At the DFT (PBEsol) level, HfRhSn in Pnma, orthorhombic shows a ΔEf of -0.64 eV per atom.

According to PET-MAD-S 1.6+D3(BJ) (machine-learned potential), AtBr₂Cl in Cmc2₁, orthorhombic has a volume of 33.6 Å3/atom.

According to DFT (PBEsol), HgFe in P4/mmm (remark: not the ground state) has a ΔEf of 0.53 eV per atom.

At the HSE06+D3(BJ) level, C₂₂H₁₂S₂ in P1, triclinic shows a calculated electronic band gap of 1.79 eV.